Ga2TeS, nanosheet
functional: HSE06
theoretical band gap: 2.53 eV

bismuth(III) telluride (space group R-3m), nanosheet, 2 layers
functional: MS2
EA: 4.46 eV
experiment: Bi2Te3 (R-3m): electron affinity = 5.2 eV

GaAlO3 (space group R3c), (11-20) surface, 4.9 Å film
functional: HSE06@PBE
IP: 8.13 eV

manganese monoantimonide(10-10) slab (space group P63/mmc), 13.8 Å film
functional: PBEsol
electron work function: 4.62 eV

VGe2Sb (space group R3m), (11-20) surface, 3.6 Å film
functional: PET-OMat-S (machine-learned potential)
surface formation energy: 0.60 J m⁻²

In2Ge2O7 (space group Fd-3m), neutral Cu interstitial, 44-atom cell, from the pure elements
functional: PBE
E_f: 3.76 eV

orthorhombic palladium monogermanide, Si_Ge center, 25% Si
functional: SCAN
DOS within ~0.4 eV of EF: 0.268 states/eV per atom

tungsten mononitride (space group P63/mmc), neutral V_W center, 36-atom cell, N-rich
functional: PBEsol
E_f: -1.38 eV

GaAlPAs (space group P3m1), Si_Ga center (next to 3 As and 1 P), 1 in 8
functional: LDA
remark: doubtful: it includes the strain energy of another functional's geometry
ΔE_sub: 1.19 eV

PtNiGeSi (space group P4mm)
functional: PBEsol
cell length a: 3.315 Å
length of lattice vector c: 4.948 Å
density ρ: 10.82 g/cm^3
mean NN distance: 2.432 Å
shortest nearest-neighbor distance: 2.411 Å

In3GaTe2Se2 (space group P3m1), Cd substituting for In (next to 1 In and 3 Te), 1 in 12
functional: PET-OMat-S+D3(BJ) (machine-learned potential)
ΔE_sub: 0.51 eV

FeNbS4 (space group P-6m2), neutral H_i center, 24-atom cell
functional: LDA
DOS within ~0.4 eV of EF: 0.682 states/eV per atom
spin polarization ratio near the Fermi energy: -13.13 %
M_tot per cell: 5.415 μB
maximum site-projected spin moment: 1.743 μB

Sn4Se7S (space group P1)
functional: PET-MAD-S 1.6 (machine-learned potential)
E_form: -0.39 eV atom⁻¹

LiCaN (space group Pnma), (010) surface, 5.4 Å film
functional: HSE06@PBE
EA: 2.53 eV

GaAlP2 (space group P3m1), (11-20) surface, 7.6 Å film
functional: r2SCAN
surface formation energy: 0.87 J m⁻²

Ga2SiTe(11-20) slab (space group P3m1), 8.3 Å film
functional: HSE06+D3(BJ)
theoretical lowest direct band-gap energy E_dir: 1.515 eV

GaAlAsSb (space group Pmm2), Fe_Ga center, 12.5% Fe
functional: PBE
remark: doubtful: the moment doesn't fit the electron count, so bands are partly filled on this k-mesh
M_tot per cell: 3.862 μB
maximum site-projected spin moment: 3.026 μB

SnSi4C3Ge2 (space group P3m1)
functional: PBEsol
DOS within ~0.4 eV of EF: 0.168 states/eV per atom

Mo2WS3Te3, nanosheet
functional: Stillinger-Weber (force field)
mean in-plane stiffness (2D Young's modulus): 80.69 N/m

NbWGe2Si2 (space group Amm2), (010) surface, 9.4 Å film
functional: PBE
mean NN distance: 2.614 Å
slab thickness between the outermost nuclei: 7.552 Å
shortest nearest-neighbor distance: 2.543 Å

Ag2NiSn (space group P4/nmm)
functional: PBEsol
cell volume per atom: 16.1 A^3/atom

SnPb3Se4, sheet
functional: PBEsol
remark: doubtful
EA: 3.44 eV

NiAg3 (space group Pm-3m)
functional: PBE
mean Fermi velocity ⟨vF⟩: 4.767 10⁵ m/s

vacancy-ordered double perovskite rubidium hexabromostannate(IV)
functional: PBE
theoretical largest eigenvalue gap in the neighborhood of the Fermi level: 2.165 eV
theoretical HOMO-LUMO gap: 1.308 eV